Calculated properties

When a Si vacancy with 2 N in place of 2 C beside it near the interface of SiO2 on the polar faces of 4H-SiC (3.2 Å into the 4H-SiC from interface 1, the Si face, (0001), of 4H-SiC against SiO2) is calculated with TASK (remark: one site in one model; a broken-symmetry spin state; the same calculation in HSE06 missed its lab check), the 0/-1 CTL referenced to the 4H-SiC VBM is 1.01 eV.